DFT results

surface reaction CH3NH_ads → CH3_ads + NH_ads over Ru(0001) by harmonic transition-state theory on RPBE//rev-vdW-DF2 -> log10 of the rate constant of the forward reaction in s⁻¹ at 200 °C -0.7, log10 of the rate constant of the forward reaction in s⁻¹ at 300 °C 1.7, log10 of the rate constant of the forward reaction in s⁻¹ at 400 °C 3.5, log10 of the reverse reaction rate per site in s⁻¹ at unit coverages and 300 °C -5.2